According to DD-PBE0 on HSE06 geometries, a Mg-for-Si substitution complexed with an Al-for-Si substitution (MgSi–AlSi) in 4H-SiC in P63mc (4H polytype, charge -1, spin 1, on the hexagonal site of Si and the quasi-cubic site of Si, about Cs symmetry, nucleus: Si with 4 C at 1.82 to 1.90 Å, 1.82 Å from the atom with the most spin, mean of 2 alike) has an atomic spin population (Voronoi partitioning) of 0.007 electrons.
At the DFT-HSE06 level, a La-for-Hf substitution complexed with a F-for-O substitution (LaHf–FO) in hafnon (HfSiO4) (charge -1, spin 1/2, about Cs symmetry, nucleus: Si with 3 O at 1.64 to 1.65 Å and 1 F at 1.85 Å, with the most spin) (remark: this charge is never the stable one) shows an atomic spin population (Voronoi partitioning) of 0.410 electrons, a s contribution to the site's PAW-sphere spin magnetisation of 0.067 electrons, a p-orbital spin population in the atom's PAW sphere of 0.103 electrons and a d-orbital spin population in the atom's PAW sphere of 0.037 electrons.
At the r2SCAN on HSE06 geometries level, a Hf-for-Al substitution complexed with a Ge-for-Al substitution (HfAl–GeAl) in alpha-Al2O3 (charge -1, spin 1/2, about C3 symmetry, nucleus: Hf with 6 O at 2.00 to 2.17 Å, part of the defect, 2.7 Å from the atom with the most spin) shows an atomic spin population (Voronoi partitioning) of 0.146 electrons.
At the PBEsol on HSE06 geometries level, a Ta-for-Hf substitution complexed with a Si-for-Hf substitution (TaHf–SiHf) in ferroelectric orthorhombic HfO2 (charge -2, spin 1/2, about C1 symmetry, nucleus: Hf with 7 O at 2.05 to 2.30 Å, 3.47 Å from the atom with the most spin) (remark: the electron may be partly the host's own) shows an atomic spin population (Voronoi partitioning) of 0.004 electrons.